{"compound": "methylated amorphous SiO2 (a model of SiOCH), with 2.8 Si-CH3 and 1.4 OH per nm²", "system": "(1,3-cyclohexadiene)(p-cymene)ruthenium adsorbed on a full inhibitor layer of acetic acid (bound by AcOH + OH* → C2H3O2* + H2O; 0.7 per nm²), 1.45 nm² cell", "method": "optB88-vdW//r²SCAN+rVV10", "remark": "not checked against measurements; one patch of a glass that a learned potential made; the slab may have a lower form", "adsorption energy of the intact molecule, negative when bound [eV]": -1.06}